DFT results

hexagonal La2O3 [P-3m1], Y on La's site, charge -1, spin 1/2, about Cs symmetry, nucleus: La with 7 O at 2.37 to 2.90 Å, 3.73 Å from the atom with the most spin, mean of 2 alike
functional: HSE06
remark: hardly checked against measurements for such a metal; the defect's images may have set the spin's place; the orbital term is left out, and may be large; the isotropic part lacks core polarization
smallest-magnitude principal value of the ¹³⁹La hyperfine tensor: -3.28 MHz
lanthanum-139 principal hyperfine constant A2 (second largest in magnitude): -13.7 MHz
lanthanum-139 principal hyperfine constant Azz (largest in magnitude): -15.7 MHz